Computed values

Task: estimate the SevenNet-0 (machine-learned potential) result for Ga2AlP2Sb (P3m1).
Answer: formation energy -0.34 eV per atom

Task: estimate the rev-vdW-DF2 result for Mg3GeO4 (Cm).
Answer: formation energy -2.21 eV per atom